| Formula | System | Theory | ⁶⁹Ga quadrupolar coupling constant CQ [MHz] | net spin within the atom's Voronoi cell [electrons] |
|---|---|---|---|---|
| GaN | manganese substituting for gallium neighboring indium substituting for gallium, charge +2, spin 1, about C1 symmetry, nucleus: Ga with 4 N at 1.92 to 2.05 Å, 3.19 Å from the atom with the most spin | r2SCAN on HSE06 geometries | 31.1 | 0.009 |